Computed values

According to HSE06 ΔSCF on r2SCAN+rVV10 geometries, an F atom (in C2HF3O2; bonded to C; one of 3 alike) of reacted CF3COOH (inserted into a surface Si-N bond) on amorphous Si₂N₂O terminated with 1.7 NH₂, 3.4 OH and 3.4 NH per nm² (adsorbed at a surface density of 0.85 × 10¹⁴ per cm²) (remark: not checked against measurements; one small patch, and a learned potential made the glass; the surface is metastable, as it has a lower form; other products may be lower) has a core-level F 1s binding-energy shift (relative to F bonded to C in gaseous CF3COOH) of -1.46 eV.
At the PBEsol ΔSCF on r2SCAN+rVV10 geometries level, an F atom (in C4HF5; bonded to C; F-C 1.39 Å; one of 3 alike) of reacted hexafluorobutadiene (split into C4HF5 (with H from the slab, on N) and F (with no bond to the surface)) on AlN(0001), with NH2 on three in four of the top Al atoms and NH3 on the rest (coverage 1.00 per nm²) (remark: not checked against measurements; the slab has an unscreened polarization field; other products may be lower) shows a core-level F 1s binding-energy shift (relative to F bonded to C in gaseous C4F6, a mean over 6 such atoms) of -4.23 eV.
At the r2SCAN ΔSCF on r2SCAN+rVV10 geometries level, an F atom (bonded to Si, and to Al of the surface) of intact adsorbed SiF2 on clean α-Al₂O₃(0001) (adsorbed at a surface density of 0.73 × 10¹⁴ per cm²) (remark: not checked against measurements; partly dissociated, with a bond stretched by over 18%; at best metastable, as a reacted form is lower) shows a core-level F 1s binding-energy shift (relative to F bonded to Si in gaseous SiF2) of -1.44 eV, an initial-state part of the F 1s shift (relative to F bonded to Si in gaseous SiF2) of 0.06 eV and a final-state (screening) part of the F 1s shift (relative to F bonded to Si in gaseous SiF2) of -1.50 eV.
At the PBEsol ΔSCF on r2SCAN+rVV10 geometries level, an F atom (bonded to Hf, and to Zr of the surface; one of 2 alike) of intact adsorbed HfF4 on hydroxylated monoclinic ZrO2(-111), with 4.5 bridging OH per nm² (coverage 0.75 per nm²) (remark: not checked against measurements; a bond of the surface opens) shows a core-level F 1s binding-energy shift (relative to F bonded to Hf in gaseous HfF4) of -2.47 eV.
According to r2SCAN ΔSCF on r2SCAN+rVV10 geometries, an F atom (in C5HF6O2; bonded to C; F-C 1.32 Å; one of 2 alike) of reacted hexafluoroacetylacetone (enol) (split into C5HF6O2 (on Hf) and H (on O)) on fluorinated monoclinic HfO₂(001) surface with 7.6 bridging F atoms per nm² (adsorbed at a surface density of 0.95 × 10¹⁴ per cm²) (remark: not checked against measurements; one of several forms of this termination; the surface is metastable, as it has a lower form; other products may be lower) has a core-level F 1s binding-energy shift (relative to F bonded to C in gaseous Hhfac, a mean over 3 such atoms) of -0.38 eV, an initial-state part of the F 1s shift (relative to F bonded to C in gaseous Hhfac, a mean over 3 such atoms) of 0.65 eV and a final-state (screening) part of the F 1s shift (relative to F bonded to C in gaseous Hhfac, a mean over 3 such atoms) of -1.03 eV.
At the HSE06 ΔSCF on r2SCAN+rVV10 geometries level, an F atom (bonded to 3 La of the surface; F-surface La 2.51 to 2.62 Å; one of 2 alike) of reacted hexafluorobutadiene (split into 3 × F (on La) and C4F3 (on La and O)) on pristine hexagonal La₂O₃(0001) (adsorbed at a surface density of 0.83 × 10¹⁴ per cm²) (remark: not checked against measurements; other products may be lower; a little less sure, as it converged slowly) shows a core-level F 1s binding-energy shift (relative to F bonded to C in gaseous C4F6, a weighted mean over 6 such atoms) of -6.23 eV.
At the r2SCAN ΔSCF on r2SCAN+rVV10 geometries level, an F atom (bonded to As of the surface) of reacted SF6 (split into F3S (with no bond to the surface), F (on In), F (on As) and F (on Ga)) on In₀.₅Ga₀.₅As(110) (clean surface) (adsorbed at a surface density of 0.69 × 10¹⁴ per cm²) (remark: not checked against measurements; the alloy is an ordered stand-in; other products may be lower) shows a core-level F 1s binding-energy shift (relative to F bonded to S in gaseous SF6) of -5.58 eV, an initial-state part of the F 1s shift (relative to F bonded to S in gaseous SF6) of -2.17 eV and a final-state (screening) part of the F 1s shift (relative to F bonded to S in gaseous SF6) of -3.41 eV.